According to r²SCAN, a NH-decorated O vacancy near the interface of orthorhombic Hf$_{0.5}$Zr$_{0.5}$O$_2$(100) on an amorphous SiO$_2$ layer (0.3 Å deep in the o-phase Hf$_{0.5}$Zr$_{0.5}$O$_2$, relative to interface 1) (remark: one site in one model; shallow levels aren't counted; the passivant doesn't stay bonded at the defect; the defect moves or rebonds away from this site; includes a wider rearrangement of the stack; its depth differs with its charge) has a favoured charge state with the Fermi level at the valence band edge of orthorhombic Hf$_{0.5}$Zr$_{0.5}$O$_2$ of 5 e and a lowest-energy charge state with the Fermi level at the conduction-band minimum of orthorhombic Hf$_{0.5}$Zr$_{0.5}$O$_2$ of 0.00 e.